Crystal, Case, Functional, Remark, Formation energy of the Al vacancy [eV], Formation energy of the Al self-interstitial [eV]
Al self-diffusion along the coincidence interface of Al(111) with Ti-terminated TiN(111), "13:12 lattice match, 16.1° rotation, strains of -1.7% and -1.7% in TiN", DFT-PBEsol, the same calculation in r2SCAN missed its lab check; an idealized interface, 0.65, 1.61
Al self-diffusion along the coincidence interface of Al(111) with Al2-terminated α-Al2O3(0001), "matched at 3:1 surface cells, rotated by 30°, Al2O3 strained by 2.8% and 2.8%", RPBE, the same calculation in r2SCAN missed its lab check; an idealized interface; the interface's composition is only metastable; a lower structure of the clean boundary exists, 0.68, 2.00